First-principles data

1. inverse spinel Zn2SnO4 (Imma): r2SCAN meta-GGA 11 component of the elastic stiffness tensor in Voigt notation 234 GPa, 12 component of the elastic stiffness tensor in Voigt notation 93.7 GPa, 13 component of the elastic stiffness tensor in Voigt notation 131 GPa, 22 component of the elastic stiffness tensor in Voigt notation 316 GPa, 23 component of the elastic stiffness tensor in Voigt notation 134 GPa, 33 component of the elastic stiffness tensor in Voigt notation 213 GPa
2. trigonal KNiRuCl6 (P312): HSE06 hybrid DFT calculated smallest direct gap 2.11 eV